Calculated properties

| Crystal | Space group | System | observed | Theory | Remark | Result |
|---|---|---|---|---|---|---|
| zincblende aluminum arsenide | - | - | band gap 2.16 eV (298 K) | DD-r²SCANH with spin-orbit coupling | - | calculated band gap 2.26 eV |
| Zn2GeS4 | I-4 | (001) surface | - | RPBE | - | adsorption energy of H by RPBE 0.53 eV |
| BaCrF4 | I4/mcm | - | - | DFT-PBEsol | - | mean surface energy of the equilibrium shape 0.40 J/m²; share of the equilibrium shape on its main form of face 40 %; flatness of the equilibrium shape 1.16; elongation of the equilibrium shape 1; sphericity of the equilibrium shape 0.89; formation energy of a 5 nm particle -2.982 eV per atom |
| BaZnBe2O4 | P-62c | - | - | DFT-HSE06 | - | calculated least direct gap 4.38 eV; calculated band gap with spin-orbit coupling 4.36 eV |
| Zn3TeS2 | Cc | - | - | G0W0 from r²SCAN (with r²SCAN's spin-orbit coupling added) | - | calculated least direct gap by G0W0 with spin-orbit coupling 2.79 eV; calculated excess of the least direct gap over the band gap by G0W0 with spin-orbit coupling 0.00 eV |
| 3C-SrIrO3 | - | - | - | DFT-PBEsol | - | shear modulus 56 GPa; Young's modulus 154 GPa |
| SrAgHf7O16 | P1 | - | - | DFT-r2SCAN | the magnetic order is undecided | largest atomic moment 0.38 μB; magnetisation 0.04 T; lead of parallel spins over the best other order 0.0 meV per magnetic atom |
| Pt5Cu3 | R-3m | - | - | DFT-r2SCAN | - | density 17.21 g/cm³; energy above competing phases 2 meV/atom; cohesive energy 5.16 eV/atom; states at Fermi level 0.51 per eV per atom |
| SrTa4O11 | P6_322 | - | - | DFT-r2SCAN | - | net magnetic moment 0.00 μB/atom |
| La4Mg3In | R-3m | - | - | r²SCAN+rVV10 | - | net magnetic moment 0.00 μB/atom |
| ZrNi15Sb4 | P4/mmm | - | - | DFT-r2SCAN | - | bulk modulus 184 GPa |
| Mg3ZnS4 | P-43m | - | - | DFT-r2SCAN | - | density 2.54 g/cm³; energy above competing phases 32 meV/atom; cohesive energy 3.76 eV/atom |
| lead zirconate | Pbam | neutral vacant oxygen site, oxygen chemical potential at its upper limit | - | DFT-r2SCAN | - | formation energy 5.17 eV |
| InSiTe3 | P6_3/mcm | - | - | r²SCAN+rVV10 | - | density 5.05 g/cm³; energy above competing phases 32 meV/atom; cohesive energy 3.26 eV/atom |
| ThNi5Si3 | Cmcm | (100) surface, no spin | - | DFT-r2SCAN | - | work function 4.29 eV |
| Hf6C | P-31m | - | - | DFT-r2SCAN | - | bulk modulus 124 GPa |